DFT results

- MgCd4SSe4 in Imm2: WC hole effective mass (harmonic mean over directions) 0.258 m_0
- Au2BaBP in I4mm: PBEsol (remark: without LO-TO splitting) highest optical phonon frequency at Γ 783 cm-1
- ZnHg3La4 in P4/mmm, at 8 gigapascals: r2SCAN+SOC density of states within about 0.2 eV of the Fermi energy 0.871 states/eV per atom
- Rh3Sn in Pm-3m: LDA lowest q = 0 optical phonon frequency ν_opt (minus sign if imaginary) 127.3 cm-1